Computed values

formula & symmetry & observed & theory & refractive index in HSE06 & birefringence in HSE06 \\
\hline
K2ZrF6 & C2/c & refractive index = 1.466 (monoclinic, at 589 nm) & HSE06, on the structure from r²SCAN+rVV10, of the electrons alone, at long wavelengths & 1.484 & 0.028 \\